Computed values

aminated (001) surface of monoclinic HfO$_{2}$ with bridging NH$_{2}$ and OH densities of 3.8 and 3.8 nm⁻², respectively, reaction N-H* + HfCl4 → N-HfCl3* + HCl at a full inhibitor layer of butanethiol (bound by BuSH + NH2* → C4H9S* + NH3; 3.8 per nm²), less one molecule per cell,, 1.06 nm² of surface per supercell by optB88-vdW//r²SCAN+rVV10 (remark: not checked against measurements; the slab has a lower form) => ΔE, separated reactants → separated products -0.12 eV
low-cristobalite SiO$_{2}$(101) carrying 4.9 single (non-geminal) silanols per nm², reaction O-H* + Ru(tmm)(CO)3 → O-Ru(CO)3(tmm·H)* (Ru(tmm)(CO)3 = tricarbonyl(trimethylenemethane)ruthenium) at a full inhibitor layer of (dimethylamino)trimethylsilane (bound by SiMe3(NMe2) + H* → SiC3H9* + C2H7N; 2.5 per nm²), less one molecule per cell,, 1.63 nm² of surface per supercell by HSE06-D3(BJ)//r²SCAN+rVV10 (remark: not checked against measurements) => transition-state energy referenced to the reactants at infinite separation 0.54 eV, surface reaction barrier starting from the adsorbed state 1.31 eV, TS energy on the inhibited surface relative to that on the uninhibited surface, each at its best site -0.03 eV, reaction energy before product desorption, relative to the separated reactants -0.53 eV
clean tungsten (110) surface, reaction MoOCl4 → MoOCl3* + Cl* at a full inhibitor layer of aniline (bound by aniline → C6H6N* + ½ H2; 2.7 per nm²), 1.48 nm² of surface per supercell by r²SCAN+rVV10 => d(Mo–Cl) of the reacting pair at the TS 3.31 Å, d(Mo–W) of the reacting pair at the TS 3.94 Å, d(Cl–W) of the reacting pair at the TS 2.39 Å
bare TiN(100), reaction CCTBA → Co2(CO)5(C6H10)* + CO* (CCTBA = dicobalt hexacarbonyl tert-butylacetylene) at a full inhibitor layer of butanethiol (bound by BuSH → C4H9S* + ½ H2; 5.6 per nm²), less one molecule per cell,, 1.78 nm² cell, gas at 10 Pa by transition-state theory on optB88-vdW//r²SCAN+rVV10 (remark: not checked against measurements; from a constrained structure, not a true saddle; its electronic state is in doubt; the final products' energy is unknown; the reference layer relaxed to a lower form; with estimated vibrations) => log10 of the net turnover frequency in s⁻¹ at 150 °C, neglecting competing reactions -51.9, log10 of the net turnover frequency in s⁻¹ at 250 °C, neglecting competing reactions -42.4, log10 of the net turnover frequency in s⁻¹ at 350 °C, neglecting competing reactions -35.9
clean ruthenium (0001) surface, reaction Ru(EtCp)2 → C14H17Ru* + H* (by C-H scission; Ru(EtCp)2 = bis(ethylcyclopentadienyl)ruthenium) at a full inhibitor layer of (dimethylamino)dimethyl(3,3,3-trifluoropropyl)silane (bound by SiMe2(C2H4CF3)(NMe2) → SiC7H15NF3* + ½ H2; 1.9 per nm²), 1.57 nm² of surface per supercell by r²SCAN+rVV10 (remark: an unconfirmed saddle; may include the layer's own decomposition; other bonds change too; the inhibitors move aside, over an unknown barrier) => d(C–H) of the reacting pair at the TS 1.53 Å
clean copper (111) surface, reaction RuO4 → RuO3* + O* at a full inhibitor layer of isopropanol (bound by iPrOH → C3H7O* + ½ H2; 3.4 per nm²), 1.48 nm² of surface per supercell by optB88-vdW//r²SCAN+rVV10 (remark: not checked against measurements; the inhibitors move aside, over an unknown barrier) => transition-state energy referenced to the reactants at infinite separation -1.91 eV, surface reaction barrier starting from the adsorbed state 0.88 eV, TS energy on the inhibited surface relative to that on the uninhibited surface, each at its best site -0.01 eV, reaction energy before product desorption, relative to the separated reactants -2.53 eV
amorphous Si$_{3}$N$_{4}$ with surface densities of 4.3 NH$_{2}$ and 4.3 NH per nm², reaction N-H* + Hf(NMe2)4 → N-Hf(NMe2)3* + HNMe2 (Hf(NMe2)4 = tetrakis(dimethylamido)hafnium) at a full inhibitor layer of pinacolborane (bound by HBpin + H* → BC6H12O2* + H2; 1.7 per nm²), cell footprint 1.16 nm², gas pressure set to 10 Pa by transition-state theory on rev-vdW-DF2//r²SCAN+rVV10 (remark: not checked against measurements; its edge-sharing tetrahedra may be unusually reactive; one patch of a glass that a learned potential made; the slab has a lower form; with estimated vibrations) => Arrhenius activation energy at 250 °C, relative to the adsorbed state 1.61 eV, common logarithm of the forward reaction rate coefficient (per second, from the adsorbed state) at 250 °C -8.5, log10 of the reverse rate constant in s⁻¹ at 250 °C 10.9, log10 of the fraction of impinging molecules that react at 250 °C -21.5
a-Al$_{2}$O$_{3}$ with an OH site density of 7.2 sites/nm², reaction O-H* + MoO2(acac)2 → O-MoO2(acac)* + Hacac (MoO2(acac)2 = bis(acetylacetonato)dioxomolybdenum) at a full inhibitor layer of (dimethylamino)trimethylsilane (bound by SiMe3(NMe2) + H* → SiC3H9* + C2H7N; 2.7 per nm²), less one molecule per cell,, cell footprint 1.11 nm², gas pressure set to 10 Pa by transition-state theory on rev-vdW-DF2//r²SCAN+rVV10 (remark: not checked against measurements; crowded by its periodic images; one patch of a glass that a learned potential made; the slab has a lower form; with estimated vibrations) => Arrhenius activation energy at 250 °C, relative to the adsorbed state 0.97 eV, common logarithm of the forward reaction rate coefficient (per second, from the adsorbed state) at 250 °C 3.8